Task: estimate the TASK on r²SCAN geometries result for F-43m 3C-SiC with Bi impurities filling 3.7% of the Si sites (N_Bi = 1.8×10²¹ cm⁻³) (periodic dopants in charge state q = 0, undoped lattice parameters from r2SCAN, w/o SOC) (remark: not checked against measurements).
Answer: free-electron count per dopant 1

Q: What does LAK on r²SCAN geometries give for heavily nitrogen-doped 3C-SiC (F-43m) with 0.926% carbon-site substitution (4.5×10²⁰ cm⁻³) (periodic dopants in charge state q = 0, undoped lattice parameters from r2SCAN, w/o SOC) (remark: not checked against measurements)?
A: The free-electron count per dopant is 1.

Q: What does TASK on r²SCAN geometries give for 3C-SiC (F-43m) with As on 3.7% of the C sites (1.8×10²¹ cm⁻³) (periodic array of neutral dopants, at the undoped r2SCAN lattice, no spin-orbit coupling) (remark: not checked against measurements)?
A: The free-electron count per dopant is 1.

Q: What does LAK on r²SCAN geometries give for SnO₂ (P42/mnm) doped on the Sn site at an atomic ratio Nb/(Nb + Sn) = 2.08% (5.7×10²⁰ cm⁻³) (periodic dopants in charge state q = 0, undoped lattice parameters from r2SCAN, w/o SOC) (remark: not checked against measurements; one dopant per cell can't show mixed charge states; dopant states pin the Fermi level, so the carrier count is an estimate)?
A: The free-electron count per dopant is 0.74.